Relaxed structures from a DFT study of the etch step (*N)2(*NH)SiF + HCl(g) → (*N)(*NH)SiClF + *NH (HCl breaking the Si-N back bond (to *N)) on β-Si3N4(0001) with 6.0 F and 6.0 NH per nm²

They can include metastable forms, forms that only their symmetry keeps from distorting, and reference structures, such as a clean host or a free molecule. Many lattices were held, and may come from another functional. Learned potentials proposed many of the starting structures, and made any amorphous part.

A slab (1 Cl, 9 F, 28 H, 60 N and 45 Si atoms), relaxed in r2SCAN+rVV10 with the first 60 atoms held:
143
Lattice="13.1581 0 0 -6.5791 11.3953 0 0 0 25" pbc="T T F"
H 10.907 0.976 6
H 6.859 1.361 6
H 1.971 1.461 6
H 4.328 4.775 6
H 0.28 5.159 6
H 8.55 5.26 6
H -2.251 8.573 6
H 6.859 8.958 6
H 1.971 9.058 6
H 4.546 1.866 6.36
H -0.657 2.727 6.36
H 9.269 3.005 6.359
H -2.033 5.664 6.36
H 5.922 6.525 6.36
H 2.689 6.803 6.359
H 4.546 9.463 6.36
H -0.657 10.323 6.36
H -3.89 10.602 6.359
N 8.772 0 7.197
Si 10.487 0.212 7.197
Si 7.731 1.379 7.197
Si 1.52 2.207 7.197
N -0.203 2.392 7.197
N 4.609 2.426 7.197
N 8.752 2.779 7.197
N 2.193 3.798 7.197
Si 3.908 4.011 7.197
Si 1.152 5.177 7.197
Si 8.099 6.006 7.197
N -1.97 6.225 7.197
N 6.376 6.191 7.197
N 2.173 6.577 7.197
N -4.386 7.597 7.197
Si -2.672 7.809 7.197
Si 7.731 8.975 7.197
Si 1.52 9.804 7.197
N -0.203 9.989 7.197
N 4.609 10.023 7.197
N -4.406 10.375 7.197
N 4.386 0 8.649
N 10.985 1.02 8.649
N 1.97 1.372 8.649
N 6.783 1.406 8.649
Si 5.059 1.591 8.649
Si -1.152 2.42 8.649
Si 9.251 3.586 8.649
N -2.193 3.799 8.649
N 4.406 4.818 8.649
N 0.203 5.205 8.649
N 8.549 5.171 8.649
Si -1.52 5.389 8.649
Si 5.427 6.218 8.649
Si 2.672 7.384 8.649
N 4.386 7.597 8.649
N -2.173 8.617 8.649
N 1.97 8.969 8.649
N 6.782 9.003 8.649
Si 5.059 9.188 8.649
Si -1.152 10.017 8.649
Si -3.908 11.183 8.649
Si 10.485 0.198 10.086
Si 7.744 1.378 10.086
Si 1.504 2.191 10.134
N -0.22 2.389 10.09
N 4.629 2.421 10.102
N 8.754 2.789 10.098
Si 3.909 3.996 10.087
Si 1.165 5.176 10.086
Si 8.095 6.01 10.092
N -1.95 6.213 10.106
N 6.364 6.181 10.1
N 2.176 6.588 10.1
N -4.383 7.598 10.103
Si -2.666 7.8 10.094
Si 7.745 8.99 10.091
Si 1.503 9.806 10.089
N -0.223 9.981 10.106
N 4.623 10.012 10.102
N -4.407 10.405 10.112
N 2.193 11.387 10.092
N 2.195 3.792 10.153
N 10.938 1.023 11.525
N 6.802 1.353 11.525
Si -1.159 2.388 11.548
N 4.361 4.848 11.525
N 0.217 5.151 11.534
N 8.573 5.184 11.531
N -2.205 8.619 11.539
N 6.791 8.948 11.528
N 1.99 8.991 11.531
N 1.956 1.417 11.599
Si 5.092 1.584 11.559
Si 9.244 3.588 11.566
Si -1.514 5.372 11.568
Si 5.426 6.224 11.561
Si 2.674 7.409 11.553
Si 5.083 9.193 11.568
Si -1.172 10.008 11.573
Si -3.932 11.226 11.594
N 4.381 0.009 11.674
N 10.966 3.785 11.661
N 4.389 7.604 11.666
N -0.156 2.334 12.917
N 4.72 2.544 12.93
N 8.687 2.733 12.939
N 6.435 6.139 12.94
N -1.96 6.283 12.944
N 2.131 6.536 12.925
N -0.147 9.945 12.945
N 4.621 10.1 12.941
N -4.472 10.298 12.935
Si 10.464 0.228 12.976
Si 7.729 1.339 12.976
Si 3.988 4.042 12.969
Si 1.118 5.198 12.969
Si 8.125 5.994 12.98
Si -2.693 7.813 12.98
Si 7.726 8.916 12.971
Si 1.54 9.81 12.978
N 8.774 7.569 13.13
N 2.194 11.383 13.123
Si 1.502 2.075 13.228
N 2.228 3.802 13.323
H 4.64 1.987 13.774
H -0.657 2.544 13.776
H 9.14 3.005 13.805
H -1.956 5.753 13.81
H 5.986 6.441 13.798
H 2.534 6.852 13.801
H 4.678 9.59 13.816
H -0.61 10.19 13.814
H -4.021 10.564 13.803
F 2.667 1.19 13.952
F 10.909 1.074 14.248
F 6.755 8.879 14.239
F 2.041 8.975 14.243
F 6.773 1.307 14.252
F 4.365 4.878 14.271
F 0.215 5.199 14.266
F 8.615 5.17 14.254
F -2.234 8.648 14.258
H 2.191 3.822 14.367
Cl 0.916 2.381 15.506

A slab (1 Cl, 9 F, 28 H, 60 N and 45 Si atoms), relaxed in r2SCAN+rVV10 with the first 60 atoms held:
143
Lattice="13.1581 0 0 -6.5791 11.3953 0 0 0 25" pbc="T T F"
H 10.907 0.976 6
H 6.859 1.361 6
H 1.971 1.461 6
H 4.328 4.775 6
H 0.28 5.159 6
H 8.55 5.26 6
H -2.251 8.573 6
H 6.859 8.958 6
H 1.971 9.058 6
H 4.546 1.866 6.36
H -0.657 2.727 6.36
H 9.269 3.005 6.359
H -2.033 5.664 6.36
H 5.922 6.525 6.36
H 2.689 6.803 6.359
H 4.546 9.463 6.36
H -0.657 10.323 6.36
H -3.89 10.602 6.359
N 8.772 0 7.197
Si 10.487 0.212 7.197
Si 7.731 1.379 7.197
Si 1.52 2.207 7.197
N -0.203 2.392 7.197
N 4.609 2.426 7.197
N 8.752 2.779 7.197
N 2.193 3.798 7.197
Si 3.908 4.011 7.197
Si 1.152 5.177 7.197
Si 8.099 6.006 7.197
N -1.97 6.225 7.197
N 6.376 6.191 7.197
N 2.173 6.577 7.197
N -4.386 7.597 7.197
Si -2.672 7.809 7.197
Si 7.731 8.975 7.197
Si 1.52 9.804 7.197
N -0.203 9.989 7.197
N 4.609 10.023 7.197
N -4.406 10.375 7.197
N 4.386 0 8.649
N 10.985 1.02 8.649
N 1.97 1.372 8.649
N 6.783 1.406 8.649
Si 5.059 1.591 8.649
Si -1.152 2.42 8.649
Si 9.251 3.586 8.649
N -2.193 3.799 8.649
N 4.406 4.818 8.649
N 0.203 5.205 8.649
N 8.549 5.171 8.649
Si -1.52 5.389 8.649
Si 5.427 6.218 8.649
Si 2.672 7.384 8.649
N 4.386 7.597 8.649
N -2.173 8.617 8.649
N 1.97 8.969 8.649
N 6.782 9.003 8.649
Si 5.059 9.188 8.649
Si -1.152 10.017 8.649
Si -3.908 11.183 8.649
N 8.779 0.016 10.087
Si 10.494 0.211 10.088
Si 7.741 1.392 10.086
N -0.229 2.408 10.1
N 4.604 2.411 10.099
N 8.755 2.799 10.102
Si 3.903 4.001 10.108
Si 1.163 5.168 10.107
Si 8.088 6.005 10.09
N -1.951 6.217 10.105
N 6.363 6.197 10.097
N 2.182 6.585 10.099
N 8.773 7.586 10.106
Si -2.668 7.798 10.089
Si 7.741 8.966 10.082
Si 1.517 9.829 10.077
N -0.211 9.989 10.095
N 4.628 10.024 10.1
N -4.356 10.332 10.07
Si 1.482 2.169 10.154
N 2.19 3.762 10.175
N 10.959 1.05 11.524
N 6.788 1.373 11.519
N 4.375 4.85 11.543
N 8.572 5.196 11.53
Si 2.661 7.438 11.547
N -2.198 8.626 11.53
N 2.012 9.034 11.511
N 6.8 9.005 11.533
Si -3.873 11.115 11.531
N 1.797 1.189 11.584
Si 5.078 1.597 11.559
Si -1.169 2.445 11.558
Si 9.239 3.607 11.567
N 0.229 5.186 11.555
Si -1.487 5.397 11.572
Si 5.418 6.23 11.56
Si 5.075 9.211 11.574
Si -1.144 10 11.561
N -2.2 3.819 11.672
N 4.387 7.62 11.665
N -2.181 11.394 11.658
N -0.131 2.459 12.929
N 4.636 2.515 12.916
N 8.664 2.76 12.936
N 6.454 6.199 12.918
N -1.948 6.3 12.949
N 2.037 6.685 12.933
N -0.138 9.937 12.939
N 4.59 10.133 12.936
N -4.399 10.281 12.942
Si 10.43 0.267 12.962
Si 7.706 1.366 12.971
Si 3.976 4.066 13.023
Si 1.151 5.248 13.015
Si 8.131 6.011 12.973
Si -2.672 7.82 12.973
Si 7.737 8.905 12.97
Si 1.55 9.825 12.966
N 8.748 0.017 13.097
N -4.359 7.581 13.123
Si 1.128 1.343 13.186
N 2.309 4.065 13.374
H -3.773 10.378 13.736
H 4.547 1.952 13.753
H -0.675 2.642 13.769
H 9.113 3.028 13.804
H -1.915 5.777 13.816
H 5.992 6.428 13.79
H 2.572 6.89 13.771
H 4.659 9.631 13.815
H -0.602 10.166 13.81
F 2.419 1.586 14.123
F 10.788 1.2 14.205
F 6.754 1.328 14.248
H 2.091 3.512 14.19
F -2.232 8.68 14.247
F 6.744 8.806 14.212
F 4.63 4.808 14.285
F 0.157 5.186 14.268
F 8.609 5.192 14.254
F 2.06 9.051 14.263
Cl 0.246 0.233 14.735

A slab (1 Cl, 9 F, 28 H, 60 N and 45 Si atoms), relaxed in r2SCAN+rVV10 with the first 60 atoms held:
143
Lattice="13.1581 0 0 -6.5791 11.3953 0 0 0 25" pbc="T T F"
H 10.907 0.976 6
H 6.859 1.361 6
H 1.971 1.461 6
H 4.328 4.775 6
H 0.28 5.159 6
H 8.55 5.26 6
H -2.251 8.573 6
H 6.859 8.958 6
H 1.971 9.058 6
H 4.546 1.866 6.36
H -0.657 2.727 6.36
H 9.269 3.005 6.359
H -2.033 5.664 6.36
H 5.922 6.525 6.36
H 2.689 6.803 6.359
H 4.546 9.463 6.36
H -0.657 10.323 6.36
H -3.89 10.602 6.359
N 8.772 0 7.197
Si 10.487 0.212 7.197
Si 7.731 1.379 7.197
Si 1.52 2.207 7.197
N -0.203 2.392 7.197
N 4.609 2.426 7.197
N 8.752 2.779 7.197
N 2.193 3.798 7.197
Si 3.908 4.011 7.197
Si 1.152 5.177 7.197
Si 8.099 6.006 7.197
N -1.97 6.225 7.197
N 6.376 6.191 7.197
N 2.173 6.577 7.197
N -4.386 7.597 7.197
Si -2.672 7.809 7.197
Si 7.731 8.975 7.197
Si 1.52 9.804 7.197
N -0.203 9.989 7.197
N 4.609 10.023 7.197
N -4.406 10.375 7.197
N 4.386 0 8.649
N 10.985 1.02 8.649
N 1.97 1.372 8.649
N 6.783 1.406 8.649
Si 5.059 1.591 8.649
Si -1.152 2.42 8.649
Si 9.251 3.586 8.649
N -2.193 3.799 8.649
N 4.406 4.818 8.649
N 0.203 5.205 8.649
N 8.549 5.171 8.649
Si -1.52 5.389 8.649
Si 5.427 6.218 8.649
Si 2.672 7.384 8.649
N 4.386 7.597 8.649
N -2.173 8.617 8.649
N 1.97 8.969 8.649
N 6.782 9.003 8.649
Si 5.059 9.188 8.649
Si -1.152 10.017 8.649
Si -3.908 11.183 8.649
N 8.773 0 10.102
Si 10.49 0.201 10.092
Si 7.741 1.385 10.091
Si 1.509 2.212 10.091
N -0.219 2.387 10.104
N 4.622 2.417 10.102
N 8.756 2.794 10.104
N 2.194 3.799 10.103
Si 3.91 4.001 10.091
Si 1.16 5.185 10.092
Si 8.087 6.009 10.093
N -1.959 6.213 10.104
N 6.359 6.183 10.103
N 2.178 6.592 10.105
N 8.771 7.596 10.103
Si -2.671 7.798 10.091
Si 7.739 8.983 10.092
Si 1.51 9.808 10.092
N -0.217 9.982 10.102
N 4.623 10.013 10.103
N -4.404 10.391 10.102
N 10.951 1.025 11.538
N 1.995 1.4 11.534
N 6.794 1.371 11.534
N 4.377 4.824 11.54
N 0.215 5.17 11.537
N 8.563 5.195 11.539
N -2.209 8.623 11.534
N 1.993 8.996 11.537
N 6.794 8.973 11.536
Si 5.079 1.582 11.562
Si -1.164 2.406 11.571
Si 9.241 3.603 11.571
Si -1.502 5.387 11.571
Si 5.417 6.208 11.571
Si 2.666 7.403 11.572
Si 5.077 9.187 11.571
Si -1.164 10.001 11.565
Si -3.913 11.201 11.566
N 10.963 3.799 11.671
N 4.387 7.598 11.666
N -2.193 11.393 11.659
N -0.142 2.354 12.944
N 4.607 2.483 12.937
N 8.685 2.745 12.945
N -1.967 6.298 12.944
N 2.115 6.546 12.948
N -0.147 9.956 12.94
N 4.606 10.089 12.947
N -4.464 10.347 12.942
Si 10.464 0.224 12.982
Si 7.727 1.351 12.98
Si 1.543 2.218 12.978
Si 3.885 4.009 12.97
Si 1.152 5.156 12.981
Si 8.12 6.023 12.982
N 6.433 6.173 12.951
Si -2.693 7.826 12.98
Si 7.732 8.956 12.979
Si 1.538 9.819 12.979
N 8.771 0.001 13.131
N 2.194 3.8 13.13
N -4.385 7.601 13.132
H 4.645 1.964 13.806
H -0.61 2.582 13.814
H 9.116 3.037 13.814
H -1.935 5.776 13.813
H 5.997 6.566 13.781
H 2.494 6.892 13.825
H 4.607 9.547 13.806
H -0.616 10.175 13.811
H -4.033 10.639 13.812
F 10.925 1.069 14.256
F 6.765 1.33 14.254
F 2.043 1.403 14.256
F 4.371 4.796 14.281
F 0.198 5.134 14.26
F 8.624 5.201 14.254
F -2.23 8.668 14.254
F 6.78 8.943 14.256
F 2.016 9.002 14.26
H 4.318 6.175 15.568
Cl 4.351 7.414 15.912

A slab (1 Cl, 9 F, 28 H, 60 N and 45 Si atoms), relaxed in r2SCAN+rVV10 with the first 60 atoms held:
143
Lattice="13.1581 0 0 -6.5791 11.3953 0 0 0 25" pbc="T T F"
H 10.907 0.976 6
H 6.859 1.361 6
H 1.971 1.461 6
H 4.328 4.775 6
H 0.28 5.159 6
H 8.55 5.26 6
H -2.251 8.573 6
H 6.859 8.958 6
H 1.971 9.058 6
H 4.546 1.866 6.36
H -0.657 2.727 6.36
H 9.269 3.005 6.359
H -2.033 5.664 6.36
H 5.922 6.525 6.36
H 2.689 6.803 6.359
H 4.546 9.463 6.36
H -0.657 10.323 6.36
H -3.89 10.602 6.359
N 8.772 0 7.197
Si 10.487 0.212 7.197
Si 7.731 1.379 7.197
Si 1.52 2.207 7.197
N -0.203 2.392 7.197
N 4.609 2.426 7.197
N 8.752 2.779 7.197
N 2.193 3.798 7.197
Si 3.908 4.011 7.197
Si 1.152 5.177 7.197
Si 8.099 6.006 7.197
N -1.97 6.225 7.197
N 6.376 6.191 7.197
N 2.173 6.577 7.197
N -4.386 7.597 7.197
Si -2.672 7.809 7.197
Si 7.731 8.975 7.197
Si 1.52 9.804 7.197
N -0.203 9.989 7.197
N 4.609 10.023 7.197
N -4.406 10.375 7.197
N 4.386 0 8.649
N 10.985 1.02 8.649
N 1.97 1.372 8.649
N 6.783 1.406 8.649
Si 5.059 1.591 8.649
Si -1.152 2.42 8.649
Si 9.251 3.586 8.649
N -2.193 3.799 8.649
N 4.406 4.818 8.649
N 0.203 5.205 8.649
N 8.549 5.171 8.649
Si -1.52 5.389 8.649
Si 5.427 6.218 8.649
Si 2.672 7.384 8.649
N 4.386 7.597 8.649
N -2.173 8.617 8.649
N 1.97 8.969 8.649
N 6.782 9.003 8.649
Si 5.059 9.188 8.649
Si -1.152 10.017 8.649
Si -3.908 11.183 8.649
N 8.772 0 10.102
Si 10.489 0.202 10.092
Si 7.739 1.385 10.092
Si 1.509 2.21 10.091
N -0.218 2.386 10.104
N 4.621 2.416 10.104
N 8.755 2.794 10.103
N 2.193 3.798 10.11
Si 3.91 4 10.091
Si 1.16 5.185 10.091
Si 8.089 6.009 10.092
N -1.957 6.215 10.104
N 6.36 6.183 10.104
N 2.176 6.592 10.104
N -4.386 7.597 10.102
Si -2.67 7.799 10.092
Si 7.739 8.982 10.092
Si 1.51 9.808 10.092
N -0.218 9.983 10.103
N 4.622 10.013 10.104
N -4.404 10.393 10.104
N 10.949 1.029 11.535
N 1.999 1.401 11.535
N 6.793 1.37 11.535
N 4.367 4.828 11.534
N 0.214 5.166 11.534
N 8.575 5.197 11.534
N -2.209 8.626 11.535
N 1.996 8.996 11.535
N 6.793 8.966 11.534
Si 5.078 1.587 11.569
Si -1.164 2.406 11.569
Si 9.243 3.602 11.57
Si -1.504 5.387 11.57
Si 5.417 6.206 11.57
Si 2.666 7.402 11.569
Si 5.077 9.186 11.57
Si -1.162 10.002 11.57
Si -3.913 11.198 11.571
N 4.386 0 11.67
N -2.194 3.798 11.669
N 4.386 7.597 11.67
N -0.141 2.355 12.943
N 4.611 2.499 12.943
N 8.686 2.745 12.943
N 6.438 6.15 12.943
N -1.966 6.299 12.943
N 2.11 6.542 12.943
N -0.141 9.949 12.944
N 4.613 10.097 12.943
N -4.473 10.342 12.944
Si 10.465 0.229 12.98
Si 7.728 1.35 12.98
Si 1.543 2.213 12.978
Si 3.893 4.029 12.978
Si 1.144 5.155 12.978
Si 8.126 6.017 12.98
Si -2.693 7.826 12.98
Si 7.727 8.947 12.979
Si 1.546 9.815 12.98
N 8.772 0 13.13
N -4.385 7.597 13.129
N 2.193 3.799 13.168
H 4.655 1.984 13.815
H -0.608 2.58 13.815
H 9.114 3.039 13.814
H -1.929 5.78 13.814
H 5.973 6.385 13.812
H 2.536 6.836 13.815
H 4.654 9.579 13.814
H -0.609 10.176 13.815
H -4.042 10.632 13.815
F 10.928 1.071 14.253
F 6.766 1.328 14.253
F 2.042 1.393 14.253
F 4.354 4.871 14.251
F 0.184 5.132 14.251
F 8.625 5.197 14.253
F -2.232 8.668 14.254
F 6.766 8.921 14.252
F 2.045 8.994 14.253
H 2.198 3.804 15.435
Cl 2.207 3.821 16.723

A slab (1 Cl, 9 F, 28 H, 60 N and 45 Si atoms), relaxed in r2SCAN+rVV10 with the first 60 atoms held:
143
Lattice="13.1581 0 0 -6.5791 11.3953 0 0 0 25" pbc="T T F"
H 10.907 0.976 6
H 6.859 1.361 6
H 1.971 1.461 6
H 4.328 4.775 6
H 0.28 5.159 6
H 8.55 5.26 6
H -2.251 8.573 6
H 6.859 8.958 6
H 1.971 9.058 6
H 4.546 1.866 6.36
H -0.657 2.727 6.36
H 9.269 3.005 6.359
H -2.033 5.664 6.36
H 5.922 6.525 6.36
H 2.689 6.803 6.359
H 4.546 9.463 6.36
H -0.657 10.323 6.36
H -3.89 10.602 6.359
N 8.772 0 7.197
Si 10.487 0.212 7.197
Si 7.731 1.379 7.197
Si 1.52 2.207 7.197
N -0.203 2.392 7.197
N 4.609 2.426 7.197
N 8.752 2.779 7.197
N 2.193 3.798 7.197
Si 3.908 4.011 7.197
Si 1.152 5.177 7.197
Si 8.099 6.006 7.197
N -1.97 6.225 7.197
N 6.376 6.191 7.197
N 2.173 6.577 7.197
N -4.386 7.597 7.197
Si -2.672 7.809 7.197
Si 7.731 8.975 7.197
Si 1.52 9.804 7.197
N -0.203 9.989 7.197
N 4.609 10.023 7.197
N -4.406 10.375 7.197
N 4.386 0 8.649
N 10.985 1.02 8.649
N 1.97 1.372 8.649
N 6.783 1.406 8.649
Si 5.059 1.591 8.649
Si -1.152 2.42 8.649
Si 9.251 3.586 8.649
N -2.193 3.799 8.649
N 4.406 4.818 8.649
N 0.203 5.205 8.649
N 8.549 5.171 8.649
Si -1.52 5.389 8.649
Si 5.427 6.218 8.649
Si 2.672 7.384 8.649
N 4.386 7.597 8.649
N -2.173 8.617 8.649
N 1.97 8.969 8.649
N 6.782 9.003 8.649
Si 5.059 9.188 8.649
Si -1.152 10.017 8.649
Si -3.908 11.183 8.649
N 8.772 0 10.102
Si 10.488 0.202 10.091
Si 7.739 1.385 10.092
Si 1.51 2.211 10.09
N -0.218 2.385 10.103
N 4.62 2.415 10.105
N 8.755 2.794 10.104
N 2.192 3.798 10.103
Si 3.909 4.001 10.091
Si 1.16 5.185 10.092
Si 8.089 6.01 10.092
N -1.957 6.215 10.104
N 6.361 6.186 10.103
N 2.176 6.593 10.104
N -4.386 7.597 10.102
Si -2.669 7.799 10.092
Si 7.739 8.982 10.092
Si 1.51 9.808 10.092
N -0.218 9.983 10.103
N 4.622 10.013 10.103
N -4.404 10.392 10.103
N 10.949 1.029 11.535
N 1.996 1.397 11.535
N 6.793 1.37 11.535
N 4.367 4.829 11.533
N 0.215 5.169 11.536
N 8.575 5.198 11.535
N -2.209 8.626 11.535
N 1.996 8.996 11.535
N 6.793 8.97 11.535
Si 5.077 1.589 11.571
Si -1.165 2.406 11.568
Si 9.243 3.603 11.57
Si -1.502 5.388 11.57
Si 5.417 6.205 11.569
Si 2.665 7.401 11.57
Si 5.077 9.186 11.57
Si -1.161 10.002 11.57
Si -3.912 11.196 11.57
N 4.387 0 11.672
N -2.193 3.799 11.67
N 4.386 7.597 11.67
N -0.143 2.354 12.942
N 4.614 2.503 12.945
N 8.687 2.745 12.943
N 6.439 6.152 12.942
N -1.964 6.299 12.944
N 2.108 6.545 12.945
N -0.14 9.948 12.944
N 4.613 10.097 12.944
N -4.47 10.342 12.945
Si 10.465 0.229 12.979
Si 7.729 1.35 12.979
Si 1.542 2.225 12.967
Si 3.888 4.032 12.98
Si 1.149 5.152 12.982
Si 8.125 6.017 12.979
Si -2.693 7.825 12.979
Si 7.727 8.947 12.979
Si 1.546 9.815 12.98
N 8.773 0 13.13
N 2.194 3.799 13.13
N -4.385 7.597 13.129
H 4.712 2.009 13.825
H -0.608 2.602 13.808
H 9.118 3.036 13.813
H -1.928 5.78 13.814
H 5.969 6.375 13.813
H 2.545 6.831 13.814
H 4.643 9.575 13.812
H -0.607 10.18 13.814
H -3.997 10.596 13.805
F 4.35 4.882 14.246
F 10.926 1.072 14.254
F 6.768 1.327 14.253
F 2.026 1.406 14.264
F 0.187 5.121 14.254
F 8.624 5.198 14.254
F -2.235 8.671 14.252
F 6.768 8.924 14.254
F 2.047 8.997 14.255
H 2.402 2.425 15.941
Cl 2.721 3.238 16.881

A slab (1 Cl, 9 F, 28 H, 60 N and 45 Si atoms), relaxed in r2SCAN+rVV10 with the first 60 atoms held:
143
Lattice="13.1581 0 0 -6.5791 11.3953 0 0 0 25" pbc="T T F"
H 10.907 0.976 6
H 6.859 1.361 6
H 1.971 1.461 6
H 4.328 4.775 6
H 0.28 5.159 6
H 8.55 5.26 6
H -2.251 8.573 6
H 6.859 8.958 6
H 1.971 9.058 6
H 4.546 1.866 6.36
H -0.657 2.727 6.36
H 9.269 3.005 6.359
H -2.033 5.664 6.36
H 5.922 6.525 6.36
H 2.689 6.803 6.359
H 4.546 9.463 6.36
H -0.657 10.323 6.36
H -3.89 10.602 6.359
N 8.772 0 7.197
Si 10.487 0.212 7.197
Si 7.731 1.379 7.197
Si 1.52 2.207 7.197
N -0.203 2.392 7.197
N 4.609 2.426 7.197
N 8.752 2.779 7.197
N 2.193 3.798 7.197
Si 3.908 4.011 7.197
Si 1.152 5.177 7.197
Si 8.099 6.006 7.197
N -1.97 6.225 7.197
N 6.376 6.191 7.197
N 2.173 6.577 7.197
N -4.386 7.597 7.197
Si -2.672 7.809 7.197
Si 7.731 8.975 7.197
Si 1.52 9.804 7.197
N -0.203 9.989 7.197
N 4.609 10.023 7.197
N -4.406 10.375 7.197
N 4.386 0 8.649
N 10.985 1.02 8.649
N 1.97 1.372 8.649
N 6.783 1.406 8.649
Si 5.059 1.591 8.649
Si -1.152 2.42 8.649
Si 9.251 3.586 8.649
N -2.193 3.799 8.649
N 4.406 4.818 8.649
N 0.203 5.205 8.649
N 8.549 5.171 8.649
Si -1.52 5.389 8.649
Si 5.427 6.218 8.649
Si 2.672 7.384 8.649
N 4.386 7.597 8.649
N -2.173 8.617 8.649
N 1.97 8.969 8.649
N 6.782 9.003 8.649
Si 5.059 9.188 8.649
Si -1.152 10.017 8.649
Si -3.908 11.183 8.649
N 8.777 0.018 10.11
Si 10.497 0.217 10.102
Si 7.731 1.397 10.097
Si 1.507 2.202 10.1
N -0.221 2.408 10.123
N 4.605 2.416 10.099
N 8.762 2.795 10.107
N 2.182 3.796 10.13
Si 3.895 4.001 10.099
Si 1.157 5.186 10.099
Si 8.08 5.99 10.098
N -1.963 6.214 10.098
N 6.348 6.155 10.114
N 2.175 6.596 10.1
N 8.765 7.573 10.105
Si -2.68 7.797 10.085
Si 7.747 8.964 10.082
Si 1.515 9.825 10.083
N -0.212 9.984 10.099
N 4.624 10.024 10.101
N -4.354 10.325 10.071
N 1.952 1.281 11.457
N 6.774 1.397 11.538
N 8.572 5.183 11.541
Si 2.69 7.438 11.534
N -2.214 8.62 11.529
N 2.007 9.019 11.52
N 6.797 8.975 11.525
Si -3.887 11.145 11.536
N 10.974 1.035 11.564
Si 5.048 1.597 11.574
Si -1.133 2.423 11.604
Si 9.255 3.597 11.575
N 4.305 4.825 11.565
N 0.211 5.214 11.552
Si -1.516 5.399 11.568
Si 5.396 6.181 11.579
N 4.403 7.602 11.641
Si 5.087 9.188 11.557
Si -1.158 9.993 11.562
N -2.179 3.802 11.675
N -2.181 11.385 11.661
H 1.199 1.288 12.143
N 4.524 2.497 12.933
N 8.703 2.734 12.948
N 6.425 6.13 12.945
N -2.013 6.294 12.933
N 2.156 6.632 12.926
N -0.148 9.923 12.941
N 4.599 10.084 12.935
N -4.454 10.31 12.918
Si 10.431 0.204 12.973
Si 7.71 1.363 12.981
Si 3.791 4.017 13.013
Si 1.119 5.327 13.002
Si 8.113 6.003 12.983
Si -2.717 7.827 12.97
Si 7.72 8.938 12.973
Si 1.536 9.81 12.973
N 8.745 0.001 13.119
N -0.188 2.279 13.076
N 8.753 7.585 13.134
N 2.078 3.929 13.344
H -0.863 1.891 13.743
H 4.419 1.915 13.758
H 9.118 3.036 13.822
H -1.992 5.768 13.8
H 5.952 6.293 13.826
H 2.62 6.898 13.786
H 4.634 9.558 13.801
H -0.619 10.141 13.812
H -3.944 10.545 13.761
Si 1.11 2.754 14.09
F 0.14 5.473 14.244
F -2.255 8.674 14.243
F 6.754 8.938 14.243
F 10.884 0.995 14.298
F 6.748 1.345 14.25
F 4.345 4.851 14.263
F 8.606 5.186 14.262
F 2.047 9.016 14.259
Cl 2.259 1.276 14.94
F 0.393 3.239 15.423
